Simulation summary

crystal  symmetry  case  method  remark  result
monoclinic HfO2  P21/c  Rh-for-Hf substitution (RhHf), charge +2, spin 3/2, about C1 symmetry, nucleus: Rh with 6 O at 1.85 to 2.13 Å, part of the defect and with the most spin  r²SCAN on HSE06 geometries  a lower, rearranged state exists  net spin on the atom (in its Voronoi cell) 1.106 electrons
4H-SiC  -  Sc-for-Si substitution next to O at an interstitial site (Sc_Si–O_i), 4H polytype, charge 0, spin 1/2, on the quasi-cubic site of Si, about Cs symmetry, nucleus: C with 1 O at 1.36 Å, 2 Si at 1.83 Å and 1 Sc at 2.42 Å, with the most spin  r²SCAN on HSE06 geometries  -  net spin on the atom (in its Voronoi cell) 0.610 electrons
baddeleyite (ZrO2)  -  Ga-for-Zr substitution next to a Nb-for-Zr substitution (GaZr–NbZr), charge +1, spin 1/2, about C1 symmetry, nucleus: Nb with 7 O at 1.93 to 2.31 Å, part of the defect, 4.1 Å from the atom with the most spin  r²SCAN on HSE06 geometries  a lower, rearranged state exists  net spin on the atom (in its Voronoi cell) -0.001 electrons
Si-I  -  Zn at a substitutional site next to Cr at an interstitial site (Zn_Si–Cr_i), charge -1, spin 5/2, about C3v symmetry, nucleus: Cr with 1 Zn at 2.48 Å and 9 Si at 2.51 to 2.78 Å, part of the defect and with the most spin  PBEsol on HSE06 geometries  -  net spin on the atom (in its Voronoi cell) 3.030 electrons
ordered Hf0.5Zr0.5O2  Pc  Y-for-Hf substitution next to an Y-for-Zr substitution (YHf–YZr), polar orthorhombic phase, Hf and Zr in alternate (001) planes, charge -1, spin 1/2, about C1 symmetry, nucleus: Hf with 7 O at 2.06 to 2.22 Å, 2.12 Å from the atom with the most spin  DD-PBE0 on HSE06 geometries  this charge is never the stable one  net spin on the atom (in its Voronoi cell) -0.011 electrons
zircon-type HfSiO4  -  Co-for-Hf substitution (CoHf), charge -2, spin 3/2, about Cs symmetry, nucleus: Si with 4 O at 1.60 to 1.63 Å, 3.49 Å from the atom with the most spin  HSE06  -  net spin on the atom (in its Voronoi cell) 0.003 electrons; net s spin on the atom (in its PAW sphere) 0.001 electrons; net p spin on the atom (in its PAW sphere) 0.002 electrons; net d spin on the atom (in its PAW sphere) 0.001 electrons
A-type La2O3  -  Si-for-La substitution (SiLa), charge 0, spin 1/2, about Cs symmetry, nucleus: La with 7 O at 2.33 to 2.84 Å, 3.8 Å from the atom with the most spin  DD-PBE0 on HSE06 geometries  this charge is never the stable one; probably depends on the cell's size  net spin on the atom (in its Voronoi cell) 0.115 electrons
diamond (C)  -  Al at a substitutional site next to B at a substitutional site (AlC–BC), charge +1, spin 1/2, about Cs symmetry, nucleus: Al with 3 C at 1.80 to 1.84 Å and 1 B at 1.92 Å, part of the defect, 1.84 Å from the atom with the most spin  DD-PBE0 on HSE06 geometries  probably depends on the cell's size  net spin on the atom (in its Voronoi cell) 0.046 electrons